Computed values

Compound & Space group & Case & Functional & Remark & Result \\
\hline
MgRhCu$_{2}$ intermetallic & No. 119 & at the lattice parameters of MgAgCu$_{2}$ & DFT-HSE06 & - & density of states N(E) averaged over approximately E$_{F}$ ± 0.2 eV 0.368 states/eV per atom; Fermi velocity averaged over the Fermi surface 6.621 10⁵ m/s \\
Cs2RbIr3S6 & Cm & - & DFT-HSE06 & - & theoretical E$_{g}$ 2.33 eV \\
Fe2SnGe & P4/mmm & - & DFT-PBEsol & doubtful & Fermi velocity averaged over the Fermi surface 1.794 10⁵ m/s \\
RuCo2GeSi2 & P4mm & - & DFT-HSE06 & - & density of states N(E) averaged over approximately E$_{F}$ ± 0.2 eV 0.152 states/eV per atom; spin polarization near E$_{F}$ 15.04 %; Voigt–Reuss–Hill shear modulus 58.96 GPa; E$_{VRH}$ 162.3 GPa; C11 379.4 GPa; C12 120.0 GPa \\
ordered Sn$_{0.75}$Ge$_{0.25}$S$_{2}$ & No. 1 & - & rev-vdW-DF2 & - & harmonic mean of the directional hole effective masses 0.723 m_e; alloy formation enthalpy from the P21 parent compounds SnS$_{2}$ and GeS$_{2}$ -8.210 meV atom⁻¹ \\
zirconium titanium tin sulfide (ZrTi$_{2}$SnS$_{8}$) & No. 10 & ε$_{biax}$ = +0.75% in the (001) plane & HSE06+D3(BJ) & - & theoretical min. direct gap 1.223 eV \\
Ga$_{4}$Al$_{3}$As$_{3}$Sb$_{4}$ & No. 160 & - & PET-OMAD-S (machine-learned potential) & without LO-TO splitting & highest optical phonon frequency at Γ 353 cm⁻¹ \\
ScAlN2 & P4/mmm & at 2 GPa & PBEsol on HSE06 bands + SOC & doubtful: the result may have an error that comes from the set-up or the analysis & isotropic average of the electron mobility at room temperature 486.2 cm²/Vs; μ$_{n}$ (⊥ c, T = 300 K) 695.6 cm²/Vs; electron mobility (∥ c, 300 K) 67.36 cm²/Vs \\
La3SbBiAs & C2/c & - & HISS+SOC & - & theoretical E$_{g}$ 0.00 eV \\
rubidium lanthanum gold bromide (RbLaAu$_{2}$Br$_{6}$) & No. 146 & - & HSEsol & - & theoretical min. direct gap 1.113 eV \\
ordered HgIn$_{0.5}$Al$_{0.5}$F$_{2}$ & No. 1 & - & DFT-PBEsol & - & speed of sound (shear waves, polycrystal) 0.676 km/s; Debye temperature from elastic constants 79.84 K \\
sodium thorium chloride (Na$_{2}$ThCl$_{6}$) & No. 162 & - & r²SCAN+D3(BJ) & - & enthalpy of formation -2.36 eV atom⁻¹ \\
ε-dititanium nitride & No. 136 & -1.5% strain applied along the [110] axis & DFT-r2SCAN & - & average transverse strain 0.297 % \\
SrAgPt2Sn & I-4m2 & - & DFT-PBEsol & - & basal-plane resistivity scaling figure of merit (ρ$_{0λ}$) 13.67 10⁻¹⁶ Ω m²; ρλ along the c-axis 14.67 10⁻¹⁶ Ω m²; Poisson's ratio ν$_{H}$ in the Hill approximation 0.396; longitudinal sound speed in the polycrystalline material 3.459 km/s; speed of sound (shear waves, polycrystal) 1.436 km/s; Debye temperature from elastic constants 173.6 K \\
Sc$_{2}$SSe$_{2}$ & No. 71 & - & DFT-PBEsol & - & average volume per atom 22.3 Å³ per atom \\
HfRhCo$_{4}$ intermetallic & No. 216 & - & r²SCAN+rVV10 & - & average volume per atom 12.6 Å³ per atom \\